Calculated properties

CaAl2Se4 [Cccm, no. 66] | r²SCAN+rVV10 | maximum directional lattice thermal conductivity at 300 K from the Boltzmann transport equation with r2SCAN: 3.96 W/mK